First-principles data

* nickel monoaluminide (Pm3̄m, #221), silicon atoms randomly occupying aluminum lattice sites, 11.8 per 100 lattice sites, or 24% of the Al sites: LDA on PBEsol geometries density of states at the Fermi level 0.33 states/(eV atom)